Simulation summary

Calculations on a neutral calcium vacancy in monoclinic Ba3CaIr2O9 (C2/c, no. 15) (Ca-rich) with DFT (r2SCAN) yield a unrelaxed formation energy of 7.65 eV and a change of net moment of 0.0 μB.
Calculations on a neutral hydrogen vacancy in monoclinic K2Ru(SO4)2·6H2O (P21/c, no. 14) (Wyckoff position 4e at (0.35, 0.56, 0.41), H-rich limit) with DFT (r2SCAN) yield a formation energy of 0.54 eV.
With r2SCAN with HSE06 band edges, we obtain for arsenic at the sulfur position in gudmundite (FeSbS) an emission width at 300 K (electron capture at charge 0) of 0.25 eV.
Calculations on monoclinic Ta2MoS6 (Cm, no. 8) with r2SCAN+rVV10 yield a volume of 19.0 Å³/atom.
Calculations on a dilute Mn solute in Mo2N (I41/amd) with DFT (r2SCAN) (remark: it replaces Mo) yield a heat of solution at saturation of 0.18 eV, a change of volume of -0.8 Å³ per solute atom and a solute moment of 3.3 μB.
With r2SCAN+rVV10 with HSE06 band edges, we obtain for silicon at the aluminum position in tetragonal CuZn2AlTe4 (I-42m, no. 121) a unpaired electrons (charge +1) of 0.00, a unpaired electrons (charge 0) of 1 and a unpaired electrons (charge -1) of 0.00.
With DFT (r2SCAN), we obtain for a neutral strontium vacancy in cubic SrPd3O4 (Pm-3n, no. 223) (Sr-rich) a unrelaxed formation energy of 7.73 eV and a change of net moment of 0.0 μB.
With r2SCAN+rVV10, we obtain for the (10-14) surface of RbLuS2 (R-3m) (ending in S over RbLu, from the bulk band edges) an ionization energy of 4.75 eV.
Calculations on an oxygen vacancy in monoclinic Y3BiO3 (C2/m, no. 12) (Wyckoff position 4i (0.34, 0, 0.99)) with r2SCAN with HSE06 band edges (remark: further charges may be stable) yield a transition level above valence band (0/-1) of 0.29 eV, a transition level below conduction band (0/-1) of 0.42 eV, a transition level above valence band (-1/-2) of 0.44 eV and a transition level below conduction band (-1/-2) of 0.27 eV.
Calculations on the (31-42) surface of Ho7PtI12 (R-3) (ending in Ho over Ho5PtI12) with r2SCAN+rVV10 (remark: 4f levels left out) yield a tensile surface stress averaged over directions of 0.4 N/m.
Calculations on monoclinic AgMg2InSe4(001) surface (Cm, no. 8) (Mg termination above Se and, on the other side, Ag termination above Se) with r2SCAN+rVV10 yield a mean surface energy of 0.52 J/m² and a mean tensile surface stress averaged over directions of 0.3 N/m.
Calculations on cubic Cd3ZnSe4 (P-43m, no. 215) with r2SCAN+rVV10 yield a nearest neighbours (Zn–Se) of 2.46 Å and a nearest neighbours (Cd–Se) of 2.64 Å.